Simulation summary

Compound; Symmetry; System; Theory; Remark; Result
inward diffusion of O at the Ru(10-10) surface; -; the most weakly bound atom of an adsorbed layer of 14.4 O atoms/nm² (10 per cell), with the others left on the surface, from its most stable site up to 2.15 Å deep to that 2.15 to 4.3 Å deep; rev-vdW-DF2 + harmonic transition-state theory; not checked against measurements; "log₁₀ k (T = 200 °C, k in s⁻¹) -10.6; log₁₀ k (T = 300 °C, k in s⁻¹) -6.5; log₁₀ k (T = 400 °C, k in s⁻¹) -3.6"
GaN(10-10) (clean surface); -; "C atom (in C8H13Pt; bonded to H, 2 C and Pt; one of 2 alike) of reacted Pt(MeCp)Me3 (split into C8H13Pt (on Ga and N) and CH3 (on Ga)), coverage 1.01 per nm²"; r2SCAN ΔSCF on r2SCAN+rVV10 geometries; "not checked against measurements; other products may be lower"; "core-level C 1s binding-energy shift (relative to C bonded to H, 2 C and Pt in gaseous Pt(MeCp)Me3, a mean over 4 such atoms) -0.40 eV; initial-state part of the C 1s shift (relative to C bonded to H, 2 C and Pt in gaseous Pt(MeCp)Me3, a mean over 4 such atoms) 1.16 eV; final-state (screening) part of the C 1s shift (relative to C bonded to H, 2 C and Pt in gaseous Pt(MeCp)Me3, a mean over 4 such atoms) -1.56 eV"
amorphous SiO2 between TaN(001) electrodes with 4.0 more O per nm²; -; "O atom (bonded to 1 Si at 1.64 Å and 1 Ta at 1.91 Å with an angle of 134°; 2.5 Å from the defect's centre; 2.0 Å into the amorphous SiO2 from the electrode's outer plane) at an O vacancy (3.9 Å into the amorphous SiO2 from the electrode's outer plane) in a stack"; PBEsol ΔSCF on r2SCAN geometries; "atoms' shifts narrowly missed their lab check; one small model of the interface; the oxide's binding energies are probably too high"; O 1s BE (vs. EF, calibrated to one measured line) 531.20 eV
CH3CHCH(ads) → CH2CHCH(ads) + H(ads) on the Ir(100) surface; -; -; rev-vdW-DF2; -; "length of the breaking C-H bond in the transition state 1.38 angstrom; magnitude of the TS imaginary frequency with the slab atoms held fixed 611 cm^-1; transition-state net Bader charge of the adsorbate -0.20 e; ZPE correction to Ea,fwd -0.10 eV"
MgZnO2, Pmc2₁ phase, with 12.5% of Zn replaced by Nb (2.6 × 10^21 cm^-3); -; ordered alloy, periodic array of neutral dopants, at the undoped r2SCAN lattice, site symmetry m, no spin-orbit coupling; TASK on r2SCAN geometries; "not checked against measurements; the host is distorted throughout the cell; another form is close in energy, and other methods may prefer it"; "spin magnetic moment per dopant atom 1 μ_B; local magnetic moment of Nb 0.84 μ_B; moment carried by the atoms neighbouring niobium -0.02 μ_B"
monoclinic HfO2; P21/c; La on Hf's site next to La on Hf's site, charge -1, spin 1/2, about C1 symmetry, nucleus: O with 2 Hf at 2.08 to 2.12 Å and 2 La at 2.38 to 2.39 Å, 2.52 Å from the atom with the most spin; HSE06 hybrid DFT; this charge is never the stable one; "a_iso(¹⁷O) -6.20 MHz; uniaxial hyperfine constant b of the oxygen-17 nucleus (A∥ = a + 2b) -8.05 MHz; ∫(ρ↑ − ρ↓) dV over the atom's Voronoi cell 0.043 electrons; s contribution to the site's PAW-sphere spin magnetisation 0.001 electrons; site-projected net spin of p character (PAW sphere) 0.040 electrons"
In-Ga-Zn oxide (amorphous, 1:1:4 metal atomic ratio); -; Zn atom (bonded to 4 O at 1.93 to 1.99 Å), defect-free, quenched sample 6; r2SCAN meta-GGA; "such values missed their lab check; a learned potential made the glass"; "⁶⁷Zn NMR quadrupolar coupling parameter C_Q 11.9 MHz; asymmetry ηQ of the quadrupole coupling tensor 0.88"
hexagonal silicon (Si); #194; Li interstitial at the I3 (T2) stacking fault on (0001), charge +1, relative to its lowest site in the bulk; PBEsol on rescaled r2SCAN geometries (VASP); not checked against measurements; site energy ΔE for 6-fold Si coordination, 0.0 Å from the central plane of the planar defect 0.015 eV